First-principles data

magnesium fluoride (100)/trigonal germanium dioxide (10-11) stack; r2SCAN+rVV10; shortest interatomic distance across the interface 1.77 Å
Pm-3n V3Sn(111) on Fd-3m C(111), fit 3; r2SCAN+rVV10; shortest interatomic distance across the interface 2.14 Å